{"compound": "orthorhombic GaNaCl2F2", "space_group": "No. 63", "method": "r²SCAN", "conduction-band effective mass [m₀]": 0.59}
{"compound": "tetragonal AlTiRu2", "space_group": "No. 123", "method": "r²SCAN", "Ru 4d partial density of states at the Fermi level per eV per Ru atom": 0.63, "Ti 3d partial density of states at the Fermi level per eV per Ti atom": 0.55, "Al 3p partial density of states at the Fermi level per eV per Al atom": 0.22}
{"compound": "CsCuZrTeS2", "space_group": "Cmcm", "method": "r²SCAN+rVV10", "lightness (L*)": 64, "colour parameter a*": 4, "color parameter b*": -3, "CIELAB chroma C*": 5}
{"compound": "orthorhombic Rb2MoO4 (dirubidium molybdate)", "space_group": "No. 62", "method": "r²SCAN", "electron effective mass me* along the a direction [m₀]": 7.1, "me* along b [m₀]": 12, "electron effective mass along c [m₀]": 14}
{"compound": "YAsS", "space_group": "I4/mmm", "method": "r²SCAN", "volume [Å³ per atom]": 21}
{"compound": "Y3InTe", "space_group": "P21/m", "method": "r²SCAN+rVV10", "E_f [eV atom⁻¹]": -0.9}
{"compound": "Cd3GeBr8", "space_group": "R-3m", "method": "HSE", "theoretical band gap [eV]": 3.1}
{"compound": "CsCl-type caesium fluoride", "method": "r²SCAN shifted to the HSE06 gap", "refractive index n (λ → ∞)": 1.58, "optical dielectric constant": 2.51, "index of refraction n for 589 nm light": 1.60, "constringence": 76, "direct absorption edge (α = 1 μm⁻¹) [eV]": 8.28, "theoretical excess of the optical onset over the energy gap [eV]": 0.29, "measured": "CsF (Fm-3m): refractive index 1.48 (at 390 nm), electronic permittivity 2.2"}